[r²SCAN] Ni3HfP2 (C2/m): magnetic moment = 0.00 μB per atom
[r2SCAN+rVV10, against HSE06's band edges] ordered InAs0.5P0.5 (P-4m2), Ni at an interstitial site: defect's donor level, below the conduction-band bottom = 0.35 eV, defect's deepest level, from the nearer band edge = 0.35 eV
[r²SCAN] cubic perovskite caesium calcium fluoride (Pm-3m): formation energy = -3.74 eV per atom
[r²SCAN] HfDyF7 (P21): formation energy = -4.27 eV per atom
[r²SCAN] Zr2ScSb (I-4): formation energy = -0.61 eV per atom
[a search for hops corrected in HSE06 (with a learned potential, which alone relaxed some or all structures)] ZnAg2SiSe4 (I-4), ion: Ag, by: vacancy, directions: 1: migration barrier for Ag by vacancies along the easiest path, by HSE06 = 0.36 eV
[r²SCAN] La4Ge3Sb (Cmmm): magnetic moment = 0.00 μB per atom
[r²SCAN] MoTi5 (P-1): bulk modulus = 127 GPa